First-principles data

* defect chalcopyrite HgIn2Te4 in I-4: r2SCAN+rVV10 formation energy per atom -0.38 eV atom⁻¹
* Tl2TiF6 in P-3m1: r2SCAN formation energy per atom -3.00 eV atom⁻¹
* Nb4Pt4Ga4H in Cmm2, orthorhombic, spin-restricted: r2SCAN formation energy per atom -0.56 eV atom⁻¹
* CsPd3Pb5 in P6/mmm, hexagonal: r2SCAN+rVV10 formation energy per atom -0.24 eV atom⁻¹
* YBi2O4Cl in P4/mmm, tetragonal: r2SCAN+rVV10 formation energy per atom -2.31 eV atom⁻¹
* Zn2SbI in P-3m1, trigonal: r2SCAN+D4 formation energy per atom -0.21 eV atom⁻¹
* RbSn2Cl5 in I4/mcm, tetragonal: r2SCAN+rVV10 formation energy per atom -1.53 eV atom⁻¹
* Ba4Pd9Ag4H2 in R-3m, rhombohedral: r2SCAN formation energy per atom -0.45 eV atom⁻¹
* WON in P2_1/c, monoclinic: r2SCAN formation energy per atom -1.28 eV atom⁻¹
* PbTi2SnO6 in P1, triclinic: r2SCAN+rVV10 formation energy per atom -2.58 eV atom⁻¹
* BaAl2 in Imma, orthorhombic: PBE formation energy per atom -0.25 eV atom⁻¹
* ThRh3B in Pm-3m, cubic: r2SCAN formation energy per atom -0.93 eV atom⁻¹
* Pr2ThPt2 in R-3, rhombohedral: r2SCAN formation energy per atom -1.01 eV atom⁻¹
* Pa3Te in Pm-3m, cubic: PBE formation energy per atom -0.38 eV atom⁻¹
* TmAl3S6 in I422, tetragonal: r2SCAN formation energy per atom -1.46 eV atom⁻¹
* Mg2Zr in I4/mmm, tetragonal: r2SCAN formation energy per atom 0.00 eV atom⁻¹